Selenium at the phosphorus position in Cs₂PSTi (P2/m) (substitution level 1/5) was studied in DFT (r2SCAN), where its D(E) averaged from about 0.4 eV below to about 0.4 eV above E_F equals 0.564 states/eV per atom, its spin polarization around the Fermi energy equals 38.76 %, its total spin magnetic moment of the cell equals 7.594 Bohr magnetons and its highest spin magnetic moment among all atomic sites equals 1.105 Bohr magnetons.

Within DFT (PBE), a (010)-oriented surface of modderite (cobalt monoarsenide) (d_slab = 3.5 Å) is found to have a D(E) averaged from about 0.4 eV below to about 0.4 eV above E_F of 0.766 states/eV per atom, a highest spin magnetic moment among all atomic sites of 0.011 Bohr magnetons and a spin polarization around the Fermi energy of -3.63 %.

Within DFT (PBE), HfTaO4 (P4/mmm) (remark: doubtful) is found to have a D(E) averaged from about 0.4 eV below to about 0.4 eV above E_F of 0.555 states/eV per atom.

Within DFT (PBE), Rh substituting for Mo in MoCoAl2 (P4/mmm) (1 in 8) is found to have a D(E) averaged from about 0.4 eV below to about 0.4 eV above E_F of 0.640 states/eV per atom, a spin polarization around the Fermi energy of 6.49 %, a total spin magnetic moment of the cell of 2.869 Bohr magnetons and a highest spin magnetic moment among all atomic sites of 0.471 Bohr magnetons.